Simulation summary

trigonal S5SeSn3 [P3m1]; LDA; average electron effective mass: 0.33 m_e
monoclinic ordered In0.25Ga0.75P [Cm], +1.2% biaxial strain in the (100) plane; PBE (remark: doubtful: the cell isn't fully relaxed); average electron effective mass: 0.07 m_e
Al2BN3 [P3m1], at 2 GPa; PBEsol (remark: doubtful); average electron effective mass: 0.67 m_e
monoclinic BiInLaO6Sc [Pm]; optB86b-vdW (remark: doubtful); average electron effective mass: 1.41 m_e
rhombohedral B6Sb [R-3m]; PBEsol; average electron effective mass: 0.22 m_e
tetragonal GaN2Y [I4_1/amd]; PBE; average electron effective mass: 0.43 m_e
cubic LiNbO6SrZr [F-43m]; PBEsol; average electron effective mass: 0.47 m_e
4H-CSi [P6_3mc], +2% biaxial strain in the (11-20) plane; GFN1-xTB (tight binding); average electron effective mass: 0.54 m_e [measured: unstrained CSi (4H, P63mc): electron mass = 0.36 m_e (conductivity)]
monoclinic BiO4Sb [P2_1/c]; PBEsol; average electron effective mass: 0.50 m_e
orthorhombic S3SeTeZn5 [Imm2], -0.5% biaxial strain in the (001) plane; PBEsol; average electron effective mass: 0.13 m_e
rhombohedral ordered In0.5Ga0.5S [R3m]; LDA (VWN); average electron effective mass: 0.14 m_e
argutite (GeO2), +4.5% shear strain between [110] and [001]; LDA; average electron effective mass: 0.26 m_e